DFT results

the formation of Pt(acac)* and acac* from Pt(acac)2* on Pt(111) (acac: acetylacetonate) was studied in harmonic transition-state theory on RPBE//rev-vdW-DF2 (remark: DFT didn't follow the whole path; the saddle is mainly another motion than the bond's breaking), where its log10 of the site-normalized backward rate constant in s⁻¹ at unit coverages, 300 °C equals 4.9 and its log10 of the reactive sticking coefficient at 300 °C equals -16.9.

Within scalar-relativistic r2SCAN, an isolated neutral Al–Ba atom pair (energetically lowest electronic state obtained) is found to have a HOMO energy at 0.6 Å of -3.61 eV, a HOMO energy at 0.7 Å of -3.67 eV, a HOMO energy at 0.8 Å of -3.39 eV, a HOMO energy at 0.9 Å of -3.40 eV, a HOMO energy at 1 Å of -3.23 eV and a HOMO energy at 1.1 Å of -3.89 eV.